First-principles data

- cristobalite-type BPO4: AFQMC on cohesion (against r2SCAN) AFQMC correction to the cohesive energy -0.05 eV/atom
- Fe2MnGa in P4/mmm, transition: Curie: PBE linear response Weiss temperature from linear-response exchange parameters 328 K
- monoclinic Mg2CdSb2 in Cm: r2SCAN+rVV10 V/N 26.3 Å^3/atom
- monoclinic Nd5Fe2O12 in C2: r2SCAN+U formation energy from the elements -2.92 eV/atom
- triclinic Sm4Ni3WO12 in P-1: HSE formation energy from the elements -2.70 eV/atom
- tetragonal KMn5O10 in I4/m: r2SCAN+U calculated density 4.49 g/cc, E_compound − E_competing phases -10 meV per atom
- Cs2AgAlF6 in Fm-3m: r²SCAN net magnetization 0.00 Bohr magnetons per atom
- trigonal CuTiS2 in P-3m1: r²SCAN maximum atomic magnetic moment μ_max 0.57 μB, magnetization 0.15 T, modulus of the electron spin polarization P(EF) 41 %, energetic preference for ferromagnetism over the lowest-lying alternative ordering 6 meV per magnetic atom